Sr₂MgRhO₆ (space group I4/m), neutral O monovacancy (VO) (6-fold site), supercell size: 30 atoms, reference: pure elements by DFT-PBEsol (remark: not the ground state) → formation energy E_f 1.70 eV
BaCaRh2Ge2 (space group P4mm), neutral Rh vacancy, 24-atom cell, from the pure elements by optB88-vdW → formation energy E_f 1.51 eV
Ca₂LaAlN (space group P4/mmm), neutral Ca on the La site (CaLa), supercell size: 30 atoms, reference: pure elements by TM (remark: doubtful: it includes the strain energy of another functional's geometry) → formation energy E_f 0.57 eV
BaCaCuAl (space group R3m), neutral Al vacancy, 28-atom cell, from the pure elements by r2SCAN+rVV10 → formation energy E_f 1.08 eV
Ni7Cu2 (space group P-31m), neutral Ni vacancy (next to 6 Cu and 6 Ni), 27-atom cell, Ni-rich by SevenNet-l3i5 (machine-learned potential) → formation energy E_f 1.27 eV
Mn₂PtNi₅ (space group Pbam), neutral Mn monovacancy (VMn), supercell size: 32 atoms, reference: pure elements by PET-OMat-S (machine-learned potential) → formation energy E_f 2.22 eV
CdSn₇O₈ (space group Pmm2), neutral Sn monovacancy (VSn) (site 3 of 4), supercell size: 32 atoms, reference: pure elements by r2SCAN+rVV10 → formation energy E_f 2.22 eV
Au₁₂CuIn₃ (space group P4/mmm), neutral Au monovacancy (VAu) (site 2 of 5), supercell size: 32 atoms, reference: pure elements by BEEF-vdW (remark: doubtful: it includes the strain energy of another functional's geometry) → formation energy E_f -0.08 eV
TiWRu₃Co₃ (space group P4̄m2), neutral Co monovacancy (VCo) (next to 2 Co, 6 Ru, 2 Ti and 2 W), supercell size: 32 atoms, reference: pure elements by DFT-HSE06 (remark: doubtful: it includes the strain energy of another functional's geometry) → formation energy E_f 1.73 eV
MgTi4InC2 (space group P-6m2), neutral Ti-on-In antisite, 32-atom cell, from the pure elements by DFT-PBEsol → formation energy E_f 1.21 eV
ordered PtSSe₀.₈Te₀.₂ (space group P3m1), neutral Pt on the Se site (PtSe) (site 3 of 4), supercell size: 45 atoms, reference: pure elements by r2SCAN+D3(BJ) → formation energy E_f 0.99 eV
Ga5Al2As5Sb2 (space group P1), neutral As interstitial, 28-atom cell, from the pure elements by AM05 (remark: doubtful: it includes the strain energy of another functional's geometry) → formation energy E_f 2.80 eV
Sn₂Si₉C (space group P3m1), neutral Si on the Sn site (SiSn) (next to 3 C and 1 Si), supercell size: 36 atoms, reference: pure elements by WC (remark: doubtful: it includes the strain energy of another functional's geometry) → formation energy E_f -0.19 eV
ScMo₅ (space group Cmmm), neutral Sc monovacancy (VSc), Sc-rich environment, 36 atoms per supercell by DFT-HSE06 (remark: doubtful: it includes the strain energy of another functional's geometry) → formation energy E_f 4.09 eV
La3InO3 (space group C2/m), neutral O interstitial, 28-atom cell, from the pure elements by optPBE-vdW (remark: doubtful: it includes the strain energy of another functional's geometry) → formation energy E_f -4.48 eV
Cd3SSe2 (space group P3m1), neutral Se vacancy (site 1 of 4), 36-atom cell, from the pure elements by DFT (LDA) (remark: doubtful: it includes the strain energy of another functional's geometry) → formation energy E_f 3.35 eV
CaCu6O8 (space group Fm-3m), neutral O vacancy, 30-atom cell, from the pure elements by SevenNet-l3i5 (machine-learned potential) → formation energy E_f 1.68 eV
V7Rh (space group Im-3m), neutral V vacancy (next to 2 Rh and 6 V), 32-atom cell, Rh-rich by DFT-r2SCAN → formation energy E_f 2.77 eV
Hf₆ZnGa₂ (space group P6̄2m), neutral Hf on the Ga site (HfGa), supercell size: 27 atoms, reference: pure elements by DFT-r2SCAN → formation energy E_f 1.61 eV
TiMo5Al2 (space group P-4m2), neutral Al-on-Ti antisite, 32-atom cell, from the pure elements by r2SCAN+SOC (remark: doubtful: it includes the strain energy of another functional's geometry) → formation energy E_f 1.02 eV
ZrTi4NbN6 (space group P3m1), neutral O interstitial, 48-atom cell, from the pure elements by DFT-PBEsol → formation energy E_f 1.40 eV
YPd₂Sn (space group P6₃/mmc), neutral Sn on the Y site (SnY), supercell size: 32 atoms, reference: pure elements by DFT-PBEsol → formation energy E_f 1.71 eV
Ba₄Ca₅ (space group I4/mmm), neutral interstitial Ca (Caᵢ), Ca-rich environment, 27 atoms per supercell by DFT (LDA) (remark: doubtful: it includes the strain energy of another functional's geometry) → formation energy E_f 0.36 eV
Ba₂TaAs₃ (space group Cmcm), neutral Ba monovacancy (VBa), supercell size: 24 atoms, reference: pure elements by DFT-HSE06 (remark: doubtful: it includes the strain energy of another functional's geometry) → formation energy E_f 2.34 eV
Pb2CdSeTe2 (space group P-3m1), neutral Te vacancy, 24-atom cell, from the pure elements by DFT-HSE06 → formation energy E_f 2.09 eV
Na₂AgPbCl₆ (space group R3), neutral Cl monovacancy (VCl) (site 1 of 2), supercell size: 30 atoms, reference: pure elements by BEEF-vdW (remark: doubtful: it includes the strain energy of another functional's geometry) → formation energy E_f 0.78 eV
Mg₃HfNi₄ (space group P4/mmm), neutral H interstitial (Hᵢ), supercell size: 32 atoms, reference: pure elements by SOGGA (remark: doubtful: it includes the strain energy of another functional's geometry) → formation energy E_f -0.44 eV
Ca₃RhGa₃Ge₂ (space group P6̄2m), neutral Ge monovacancy (VGe), supercell size: 27 atoms, reference: pure elements by PET-OMAD-S (machine-learned potential) → formation energy E_f 1.07 eV
La₂Rh₃GaSi₄ (space group P4̄m2), neutral Rh monovacancy (VRh) (4-fold site), supercell size: 30 atoms, reference: pure elements by DFT-r2SCAN → formation energy E_f 1.48 eV
Be₂H₄BNO₃F₂ (space group R3), neutral B on the Be site (BBe) (site 1 of 2), supercell size: 52 atoms, reference: pure elements by r2SCAN+D3(BJ) → formation energy E_f 5.44 eV
Ge2Si3 (space group I41), neutral Li interstitial, 40-atom cell, Ge-rich by DFT (LDA) (remark: doubtful: it includes the strain energy of another functional's geometry) → formation energy E_f 0.04 eV
ordered Sn₀.₅Ge₃.₅C (space group I4̄m2), neutral C on the Ge site (CGe) (site 4 of 4), supercell size: 50 atoms, reference: pure elements by PET-OMAD-S (machine-learned potential) → formation energy E_f 1.04 eV